DFT results

Nb4GeC3 (P6_3/mmc) by DFT-r2SCAN → absorption of a small sphere in water (400 to 700 nm) 13 μm²/μm³, absorption of a small sphere in water (700 to 1350 nm) 3.6 μm²/μm³